Within WC, ordered In₀.₇₅Ga₀.₂₅P (No. 215) (remark: doubtful: it includes the strain energy of another functional's geometry) is found to have an energy of mixing from InP and GaP in the F-43m structure of 16.12 meV/atom.
CuAu-ordered InGaP2 (P-4m2) was studied in GFN1-xTB (tight binding), where its energy of mixing from InP and GaP in the F-43m structure equals -126.9 meV/atom.